r2SCAN+rVV10 run on Bi₃Se₂S₂(111) in C2/m (remark: perhaps lowered by a distortion) finished: specific surface energy = 0.16 J/m²
r2SCAN meta-GGA run on natisite-type TiNa₂GeO₅(101) finished: specific surface energy = 0.72 J/m²
r2SCAN+D4 run on Ge₅Te₆(201̄) in C2/m finished: specific surface energy = 0.33 J/m²
r2SCAN+rVV10 run on SnIn₂ZnSb₄(112) in I4̄2m (remark: may be polar) finished: specific surface energy = 0.70 J/m²